## AlCHf₂ MAX phase [#194]
N12 results
computed band gap: 0.00 eV

## KLiZnS2 [I-4m2]
hybrid DFT (HSE06) results
computed band gap: 3.63 eV